Computed values

Compound & Symmetry & System & Method & Remark & Average distance from Mn to its 12 nearest neighbors [angstrom] \\
\hline
Fe$_{4}$Co$_{2}$MnNi & Pmmm & 1/1 superlattice & PBEsol & doubtful & 2.461 \\
Ni2MnFe & Pmma & 2 + 2 superlattice & PBEsol & not the ground state & 2.459 \\